Ta8Nb2Pd (C2/m) (+1.6% uniaxial strain along [010]) was studied in SevenNet-0 (machine-learned potential), where its energy relative to the unstrained cell equals 0.883 meV/atom and its uniaxial stress, positive in tension equals 0.956 GPa.